DFT results

Crystal	System	Functional	Remark	2D stress along the metal-oxygen chain axis (positive if tensile) [N/m]	2D stress along the halogen-bridged axis (positive if tensile) [N/m]
single-layer NbOCl$_{2}$ with the NbOI$_{2}$-type structure	at +4% strain along the metal-oxygen chain axis with the other axis held, relaxed from a polar start	r2SCAN+rVV10	not checked against measurements	3.25	0.23